* Ca8Ni3Pt [Pm]: r2SCAN average of the 2 shortest interatomic distances from the Pt site 2.531 Å